Task: estimate the harmonic transition-state theory on RPBE//rev-vdW-DF2 result for the reaction Mo(OH)F4* + H* → MoF4* + H2O* on Mo(110) (remark: a lower path, on which other bonds change too, may exist; a lower minimum than the products' lies just after the saddle).
Answer: log10 of the backward rate constant in s⁻¹ (300 °C, per site at unit coverages) 3.2

Q: What does rev-vdW-DF2 give for F adatoms on the Si-terminated (011) surface of MnP-type RhSi (axes b < a < c) (simulation cell of 1.58 nm² in the surface plane) (remark: not checked against measurements; the surface itself rearranges; may be far too high, as forms that rebuild the surface were set aside)?
A: The mean formation energy per adsorbate (12.6 per nm², against F2(g)) is -3.59 eV, the mean formation energy per adsorbate (17.7 per nm², against F2(g)) is -3.35 eV and the mean formation energy per adsorbate (18.9 per nm², against F2(g)) is -3.29 eV.

Q: What does HSE06 ΔSCF on r2SCAN geometries give for an O atom (neighbours Ga at 1.85 Å (which has 4 O), Zn at 1.94 Å (4 O), Zn at 2.08 Å (4 O), Zn at 2.24 Å (4 O); 2.65 Å from the defect) at interstitial H (charge -1; as H on metal; nearest metals Zn at 1.6 Å, Zn at 1.7 Å, Zn at 2.9 Å, Ga at 3.0 Å and Zn at 3.2 Å) in amorphous Ga-Zn oxide (Ga:Zn = 1:2) (remark: not checked against measurements; a learned potential made the glass; usually not the lowest form at this charge; without the cell's charged background, about 0.2 eV higher per unit of positive charge)?
A: The core-level O 1s binding-energy shift (relative to its element's mean in the defect-free film) is -0.04 eV.

Q: What does rev-vdW-DF2//r2SCAN+rVV10 give for the reaction HI(g) → I(surface) + 1/2 H2(g) on clean Cu(100) surface after uptake of 3.9 I atoms/nm² (lateral cell area of 1.01 nm²) (remark: r2SCAN+rVV10 missed its lab check)?
A: The mean reaction energy (from zero up to this coverage) is -1.94 eV.

Task: estimate the rev-vdW-DF2 result for AlCl adsorbed on Rh(211).
Answer: zero-point energy change on adsorption 0.04 eV, net Bader charge on the adsorbate 1.13 e, work function change on adsorption (one adsorbate per 1.07 nm²) 0.42 eV and highest harmonic wavenumber of the adsorbate 519 cm-1

Q: What does PBE0-D3(BJ)//ωB97X-D3(BJ) give for the gas-phase dissociative ionization e⁻ + SOF3 → SF3⁺ + O + 2 e⁻ (remark: not checked against measurements)?
A: The thermochemical threshold energy at 0 K is 12.46 eV.

Task: estimate the a collision-limit estimate on ωB97M(2)//PBE0-D3(BJ) result for the gas-phase reaction Bi(CF3)3 → Bi(CF3)2 + CF3 (remark: not checked against measurements).
Answer: log10 of an upper bound on the high-pressure rate constant in s⁻¹ (200 °C) -2.4, log10 of an upper bound on the high-pressure rate constant in s⁻¹ (300 °C) 1.4 and log10 of an upper bound on the high-pressure rate constant in s⁻¹ (400 °C) 4.1

Task: estimate the HSE06-D3(BJ)//r2SCAN+rVV10 result for the reaction Hf(CF3COO)4* + 4 H* (on O) → Hf vacancy holding 4 H + Hf(CF3COO)4(g) at a top Hf atom (originally bonded to 6 O) on unmodified (-111) face of monoclinic-phase HfO2 (lateral cell area of 1.31 nm²) (remark: not checked against measurements; a state may be metastable).
Answer: desorption energy of the etch product 6.60 eV

Q: What does HSE06-D3(BJ)//r2SCAN+rVV10 give for the reaction SiH2(g) + Cl* → SiH2Cl* (insertion in a surface bond) at a surface Si atom on Cl-covered Si(110) (1.25 nm² cell) (remark: not checked against measurements; a structure isn't fully relaxed; includes the strain of a crowded layer)?
A: The transition-state energy (relative to the separated reactants) is -0.14 eV.

Task: estimate the DD-r2SCAN result for a complex of the O interstitial and a Si vacancy defect in beta-Si3N4 (global-minimum configuration found for each charge state) (remark: the supercell may bias an open shell's anisotropy; not checked against measurements).
Answer: lowest principal value of the elastic dipole (positive if it expands the crystal) (charge -3, Fermi level at the valence band top) 7.7 eV, middle principal value of the elastic dipole (positive if it expands the crystal) (charge -3, Fermi level at the valence band top) 14.1 eV and highest principal value of the elastic dipole (positive if it expands the crystal) (charge -3, Fermi level at the valence band top) 18.7 eV

Q: What does CCSD(T)//ωB97X-D3(BJ) give for the polar dissociation of an isolated CoO(OH) molecule to Co(OH)⁺ and O⁻ by electron impact (remark: not checked against measurements; some of this molecule's thresholds have a large triples correction)?
A: The thermochemical threshold energy at 0 K is 11.24 eV.

Task: estimate the BEEF-vdW + harmonic transition-state theory on rescaled rev-vdW-DF2 geometries and vibrations result for outward hopping of atomic F at the Al(111) facet (2.0 at./nm² of F, subsurface-to-surface migration between the most stable sites, starting depth up to 2.15 Å) (remark: not checked against measurements).
Answer: log10 of the rate constant in s⁻¹ (200 °C) 9.2, log10 of the rate constant in s⁻¹ (300 °C) 9.8 and log10 of the rate constant in s⁻¹ (400 °C) 10.2